Simulation summary

Within PBEsol, Sc2MnNbO7 (Cm) is found to have a G_VRH of 44.04 GPa, a modulus of elasticity (Hill average) of 117.5 GPa, a largest atomic spin magnetic moment of 3.071 μB, a polycrystalline Poisson's ratio ν (Hill average) of 0.334, an isotropic aggregate VP of 6.666 km/s and a polycrystalline transverse sound velocity of 3.330 km/s.